Computed values

| compound | symmetry | system | functional | remark | result |
|---|---|---|---|---|---|
| Mg$_{4}$AlNbO$_{8}$ | F-43m | - | r2SCAN | - | E$_{form}$ -3.08 eV atom⁻¹ |
| HfZrSn$_{2}$Te$_{8}$ | I-4m2 | - | r2SCAN | - | mean atomic volume 35.2 A^3/atom |
| ZnAl$_{2}$SeTe$_{3}$ | P1 | - | HISS+SOC | - | calculated E$_{g}$ 2.57 eV |
| SnSi2 | P3m1 | +3.6% biaxial strain in the (0001) plane | r2SCAN0 | doubtful | calculated E$_{g}$ 0.94 eV |
| Be$_{2}$CdHgSe$_{4}$ | I-4 | - | PET-OMat-S+D3(BJ) (machine-learned potential) | - | elastic constant C$_{44}$ 37.98 GPa; Poisson's ratio ν$_{H}$ in the Hill approximation 0.299; longitudinal wave speed c$_{L}$ in a polycrystal 4.059 km s⁻¹; transverse acoustic velocity v$_{T}$ in polycrystalline form 2.172 km s⁻¹; θ$_{D}$ from the mean sound velocity 258.4 K |
| ZnIn$_{2}$SiN$_{4}$ | I-42m | - | PET-MAD-S 1.6 (machine-learned potential) | - | mean atomic volume 12.7 A^3/atom |
| PbSi$_{5}$C$_{2}$ | Amm2 | - | r2SCAN | without LO-TO splitting | ω$_{max}$(Γ) 737 cm⁻¹ |
| YGa$_{2}$Si$_{2}$ | P-3m1 | - | HSE06 | - | near-Fermi-level density of states (DOS, window half-width ≈ 0.2 eV) 0.250 states/eV per atom |
| TiZn$_{2}$Sb | P4/mmm | - | MS-B86bl | - | near-Fermi-level density of states (DOS, window half-width ≈ 0.2 eV) 0.636 states/eV per atom |
| InAlP$_{2}$ | I-42d | biaxial ε$_{∥}$ = +3%, (001) plane | HISS+SOC | - | lowest zone-center optical phonon frequency (negative if imaginary) 95.43 cm⁻¹ |
| NbZr$_{3}$Ti$_{2}$N$_{6}$ | P-3m1 | - | vdW-DF-cx | doubtful: it includes the strain energy of another functional's geometry | E$_{form}$ -2.05 eV atom⁻¹ |
| Cu$_{2}$CdPbS$_{2}$Se$_{2}$ | C2 | shear strain of +2.4% between the [010] and [100] directions | SG4 | - | calculated E$_{g}$ 0.00 eV |
| NiInSn | I4/mmm | - | PBEsol | - | elastic constant C$_{33}$ 193.9 GPa; elastic constant C$_{44}$ 37.42 GPa; Poisson's ratio ν$_{H}$ in the Hill approximation 0.296; longitudinal wave speed c$_{L}$ in a polycrystal 4.099 km s⁻¹; transverse acoustic velocity v$_{T}$ in polycrystalline form 2.205 km s⁻¹; θ$_{D}$ from the mean sound velocity 274.4 K |
| Ga$_{2}$AlPAs$_{2}$ | I-4m2 | - | PBEsol | - | E$_{form}$ -0.38 eV atom⁻¹ |
| YTiRu2 | P4/mmm | - | PBEsol | - | lowest zone-center optical phonon frequency (negative if imaginary) 116.2 cm⁻¹; phonon-limited in-plane resistivity ρ$_{ab}$ at 300 K 5.677 μΩ-cm; ρ$_{c}$ (phonon-limited, 300 K) 6.547 μΩ-cm; electron-phonon interaction constant lambda 0.164; electron mean free path λ (300 K) 20.06 nm |
| SnSi$_{3}$ | P-4m2 | -1.5% strain applied along the [100] axis | PET-MAD-S 1.6 (machine-learned potential) | - | E$_{strain}$ 2.021 meV/atom; longitudinal stress in uniaxial tension (+) or compression (−) -1.761 GPa |
| LiTlBr$_{2}$ | Cmcm | - | r2SCAN | - | electron effective mass m* 0.53 m₀ |
| Sn3AsO4F3 | R3 | - | PBEsol | - | lowest zone-center optical phonon frequency (negative if imaginary) 59.96 cm⁻¹; average electronic part of the relative permittivity 3.824; direction-averaged n(0) 1.956; linear birefringence (e-ray index minus o-ray index) 0.050 |
| Ni$_{2}$In$_{3}$ | P-3m1 | biaxial ε$_{∥}$ = +2%, (11-20) plane | PET-OMAD-S (machine-learned potential) | - | lowest zone-center optical phonon frequency (negative if imaginary) 99.97 cm⁻¹ |
| HgMg$_{4}$Se$_{2}$Te$_{3}$ | R3m | - | HISS | - | calculated E$_{g}$ 1.90 eV |
| CuCNSe | P6$_{3}$mc | - | r2SCAN+D3(BJ) | - | lowest zone-center optical phonon frequency (negative if imaginary) 17.42 cm⁻¹; average electronic part of the relative permittivity 4.617; direction-averaged n(0) 2.149; linear birefringence (e-ray index minus o-ray index) 0.450 |
| SbGaTe$_{3}$ | P2$_{1}$/m | - | MACE-MPA-0+D3(BJ) (machine-learned potential) | - | mean atomic volume 31.2 A^3/atom |
| AgHSe | Aem2 | biaxial ε$_{∥}$ = +2%, (100) plane | rVV10 | without LO-TO splitting | ω$_{max}$(Γ) 2214 cm⁻¹ |
| Ag$_{2}$ZnSiTe$_{4}$ | I-42m | - | PET-OMat-S (machine-learned potential) | - | B$_{0}$ 40 GPa |
| TiSi5C6 | P3m1 | - | AM05 | - | E$_{form}$ -0.18 eV atom⁻¹ |
| Mg$_{2}$Y$_{3}$Sc | P4/mmm | +3% strain applied along the [100] axis | PBEsol | - | near-Fermi-level density of states (DOS, window half-width ≈ 0.2 eV) 1.498 states/eV per atom; E$_{strain}$ 2.124 meV/atom; longitudinal stress in uniaxial tension (+) or compression (−) 0.802 GPa |
| BaPt$_{2}$In | R-3m | - | PET-OMat-S (machine-learned potential) | - | elastic constant C$_{44}$ 15.87 GPa; Poisson's ratio ν$_{H}$ in the Hill approximation 0.301; longitudinal wave speed c$_{L}$ in a polycrystal 2.759 km s⁻¹; transverse acoustic velocity v$_{T}$ in polycrystalline form 1.472 km s⁻¹; θ$_{D}$ from the mean sound velocity 164.4 K |
| CaY$_{2}$SbN | P4/mmm | - | r2SCAN+SOC | - | E$_{form}$ -1.20 eV atom⁻¹ |
| ZrNb$_{2}$Si$_{2}$ | P4/mbm | - | PET-OMAD-S (machine-learned potential) | - | lowest zone-center optical phonon frequency (negative if imaginary) 117.7 cm⁻¹ |
| V$_{2}$WMoSi$_{4}$ | Pmm2 | - | SOGGA | - | E$_{form}$ -0.37 eV atom⁻¹ |
| Na$_{2}$AsPS$_{4}$ | P1 | - | LDA | - | G$_{Hill}$ 10.56 GPa; aggregate Young's modulus Y (VRH) 27.71 GPa; largest normal-mode wavenumber at the simulation cell's Brillouin-zone center 500.9 cm⁻¹; Poisson's ratio ν$_{H}$ in the Hill approximation 0.311; longitudinal wave speed c$_{L}$ in a polycrystal 3.738 km s⁻¹; transverse acoustic velocity v$_{T}$ in polycrystalline form 1.956 km s⁻¹ |
| Mo$_{5}$Sn | Cmmm | - | LDA | - | near-Fermi-level density of states (DOS, window half-width ≈ 0.2 eV) 0.923 states/eV per atom |